Computed values

At the rev-vdW-DF2//r2SCAN+rVV10 level, WCl<sub>6</sub> on the bare (101) surface of anatase TiO<sub>2</sub> (coverage 0.86 per nm², intact) (remark: not checked against measurements; at best metastable, as a reacted form is lower in r2SCAN+rVV10) shows an adsorption energy, defined as E(adsorbate/surface) − E(surface) − E(free adsorbate) of -0.62 eV.

According to HSE06-D3//r2SCAN+rVV10, OH on Si(111) terminated by one CH<sub>3</sub> group per surface Si atom (coverage 0.87 per nm², intact) (remark: not checked against measurements; a bond of the surface opens) has an adsorption energy, defined as E(adsorbate/surface) − E(surface) − E(free adsorbate) of -1.30 eV.

According to r2SCAN+rVV10//rev-vdW-DF2, HCOOH adsorbed on Mo(110) already carrying 8.9 Cl adatoms per square nanometre (1.12 nm² cell) (remark: the same calculation in rev-vdW-DF2 missed its lab check on clean surfaces) has an energy of adsorption (negative = exothermic) of -0.29 eV.

According to rev-vdW-DF2//r2SCAN+rVV10, HCHO precursor or reactant on an unpassivated monoclinic HfO<sub>2</sub>(-111) surface (coverage 0.76 per nm², intact) (remark: a bond of the surface opens) has an adsorption energy, defined as E(adsorbate/surface) − E(surface) − E(free adsorbate) of -1.66 eV.

According to HSE06-D3//r2SCAN+rVV10, AlMe2Cl adsorbed on α-cristobalite SiO2(101) with 4.9 OCH3 per nm² (coverage 0.61 per nm², intact) (remark: not checked against measurements; distant slab atoms move, so it may depend on the cell's size; counts from the monomer, though the vapour can be largely dimers; at best metastable, as a reacted form is lower in r2SCAN+rVV10) has an adsorption energy, defined as E(adsorbate/surface) − E(surface) − E(free adsorbate) of -1.20 eV.

According to HSE06-D3//r2SCAN+rVV10, TiCl<sub>4</sub> on suspended monolayer hexagonal BN (coverage 0.74 per nm², intact) (remark: not checked against measurements) has an adsorption energy, defined as E(adsorbate/surface) − E(surface) − E(free adsorbate) of -0.49 eV.

At the vdW-DF2 level, adsorbed Cl atom on the bare (100) surface of TiN (coverage 0.86 per nm²) (remark: the same calculation in r2SCAN+rVV10 missed its lab check) shows an adsorption energy, defined as E(adsorbate/surface) − E(surface) − E(free adsorbate) of -3.82 eV and an adsorption energy referenced to half a gas-phase Cl<sub>2</sub> molecule of -2.68 eV.

According to r2SCAN+rVV10 in VASP, HF on GaN(0001) covered by Cl at three-quarters of a monolayer, counted per top Ga atom (coverage 0.95 per nm², intact) (remark: not checked against measurements; distant slab atoms move, so it may depend on the cell's size; the slab has an unscreened polarization field) has an adsorption energy, defined as E(adsorbate/surface) − E(surface) − E(free adsorbate) of -0.52 eV.